DFT results

We ran r²SCAN on tetragonal AsBiCaMn (I4/mmm) (+1.5% equibiaxial strain in (001)) and found that its magnetic moment is 0.00 Bohr magnetons per atom. When rutile GeO₂ (P4₂/mnm) (-0.8% equibiaxial strain in (001)) is calculated with PET-OMat-S+D3(BJ) (machine-learned potential), the strain energy per atom is 1.353 meV atom⁻¹ and the average in-plane stress (tensile positive) is -2.872 GPa. We ran SevenNet-l3i5 (machine-learned potential) on CoNi2TiAl4 (Pmmm) and found that its volume per atom is 12.8 Å^3/atom. We ran PET-OMat-S (machine-learned potential) on WMo (Cmmm) (-4.5% biaxial strain in the (001) plane, other dimensions held) and found that its lowest optical-branch frequency at the BZ center (negative for an imaginary mode) is 158.2 1/cm. We ran HSE06@PBE on a two-dimensional crystal of S₄Se₂W₃ (strained -1.2% along both in-plane axes) and found that its theoretical lowest direct bandgap is 2.409 eV. We ran LDA on rhombohedral CFe₂O (R3̄m) (spin-restricted) and found that its cell length a is 2.874 Å, its unit cell dimension c is 13.58 Å, its ρ is 7.165 g/cm^3 and its average nearest-neighbor distance is 1.950 Å. We ran GGA-PBEsol on trigonal InN₂Tl (P3m1) (+1% equibiaxial strain in (101̄0)) and found that its volume per atom is 16.5 Å^3/atom. When monoclinic AlGa₅N₆ (Cm) is calculated with GFN1-xTB (tight binding), the bulk modulus is 97 GPa.